Computed values

Ca0.25Ba0.75F2 in Pnma, random alloy; r2SCAN; volume 16.7 Å³ per atom
tetragonal TiVMn₂ in No. 123, Si in dilute solid solution; r2SCAN (remark: it replaces V); heat of solution at saturation 0.67 eV; change of volume -3.3 Å³ per solute atom; solute moment -0.1 μB
monoclinic Sc₂Te₃ in No. 12, (010) surface plane, ScTe₂ termination above Sc₂Te₂; r2SCAN+rVV10; theoretical gap at face 0.20 eV
monoclinic Bi₂Te₃ in No. 12, iodine on the tellurium site (ITe), 4i site at (0.43, 0, 0.14); HSE06; transition level above valence band (+1/0) 0.54 eV; transition level below conduction band (+1/0) 0.00 eV
cubic inverse perovskite Ca₃GeO, oxygen antisite on the germanium site (OGe); r2SCAN with HSE06 band edges (remark: further charges may be stable); transition level above valence band (+1/0) 0.23 eV; transition level below conduction band (+1/0) 0.25 eV
trigonal MgInAlF₆ in No. 149, (11-20) surface plane, F termination above F and F; r2SCAN; surface energy 0.47 J/m²
rhombohedral PbSnTe₂ in No. 160, tellurium-site vacancy (VTe), Wyckoff position 3a (0, 0, 0.77); r2SCAN+rVV10 with HSE06 band edges (remark: further charges may be stable); transition level above valence band (+2/0) 0.32 eV; transition level below conduction band (+2/0) 0.21 eV
tetragonal HfSiO₄ in No. 141, fluorine-lanthanum pair (FO–LaHf); HSE06 (remark: the host may rearrange around F_O–La_Hf(-2)); metastable transition level above valence band (-1/-2) 5.11 eV; metastable transition level below conduction band (-1/-2) 2.13 eV
K2Zr(BO3)2 in R-3m, Al on Zr's site; r2SCAN with HSE06 band edges (remark: further charges may be stable); transition level above valence band (0/-1) 1.47 eV; transition level below conduction band (0/-1) 3.83 eV
CaGeO3 perovskite in Pnma, La on Ca's site, in the growth that favours it most; r2SCAN with HSE06 band edges; formation energy with Fermi level in mid gap -0.87 eV
GaTe₁₋ₓSₓ (x = 0.636) in No. 194, substitutionally disordered alloy; r2SCAN+rVV10; mixing energy 32.7 meV/atom; interaction parameter 0.283 eV per shared site; density 4.50 g/cm³; volume above Vegard's law 2.5 %
cubic In₂O₃, fluorine-vacancy pair (FO–VO); r2SCAN; binding energy (positive if they attract) (F_O(+1) + v_O(+2) → F_O–v_O(+3)) -0.67 eV; binding energy (positive if they attract) (F_O(+1) + v_O(+1) → F_O–v_O(+2)) -0.31 eV